We ran HISS on a (110) film of RuIr8 (about 12 Å thick ({100} on the underlying cubic axes)) and found that its computed band gap is 0.00 eV.
When a (110)-oriented surface of Ta₂WCu (space group P4/mmm, no. 123) (11.5 Å thin film) is calculated with PBEsol, the computed band gap is 0.00 eV.
When a (010)-oriented surface of YScFe₂CGe₂ (space group Cm, no. 8) (5.8 Å thin film) is calculated with HSE06, the computed band gap is 0.00 eV.
We ran optB88-vdW on a (112̄0)-oriented surface of RbSnInCl₆ (space group P312, no. 149) (7.0 Å thin film) and found that its computed band gap is 3.44 eV.
When a (100)-oriented surface of LaPtGa₃ (space group I4mm, no. 107) (10.8 Å thin film) is calculated with HSE06, the computed band gap is 0.00 eV.
When a (112̄0)-oriented film of In₂AuCoSb₂ (~9 Å thick, indexed on the ordered crystal's axes, outermost In replaced by Sn) is calculated with r2SCAN, the computed band gap is 0.00 eV.
We ran r2SCAN-L on a (100)-oriented surface of BaIrNiAs₂ (space group I4̄m2, no. 119) (10.0 Å thin film) and found that its computed band gap is 0.00 eV.
We ran optPBE-vdW on a (100)-oriented surface of Pt₂ZnGa₂ (space group P4/mbm, no. 127) (13.9 Å thin film) and found that its computed band gap is 0.00 eV.
When MoPt₃Pd₃ (space group P6₃/m, no. 176) is calculated with HSE06, the computed band gap is 0.00 eV.
When a (001) film of CsBH4 (about 14 Å thick (on the ordered crystal's own axes), with F for the outermost H) is calculated with HSE06, the computed band gap is 6.30 eV.
When B₂Si₂Ge₂AsP (space group P4̄, no. 81) is calculated with MS2, the computed band gap is 0.40 eV.
When a (001)-oriented surface of YPdAl (space group Pnma, no. 62) (11.5 Å thin film) is calculated with HSE03, the computed band gap is 0.00 eV.